Sn5Ge4Si3 (P3m1); DFT (PBEsol); volume: 27 Å^3/atom
SrRu₂GeAs (I4mm, #107), +1% biaxial strain in the (001) plane; PBEsol+DMFT; max. long-lived d moment (PM state): 0.055 μB; largest instantaneous d-shell magnetic moment: 1.440 μB; quasiparticle mass enhancement factor m*/mb: 1.122
GaAl₂As₃ (Immm, #71); DFT (r2SCAN); volume: 19 Å^3/atom
BaLaZnIn3 (P3m1); HSE12; transverse wave speed cT in a polycrystalline solid: 2.190 km/s; elastic Debye temperature θD: 231.4 K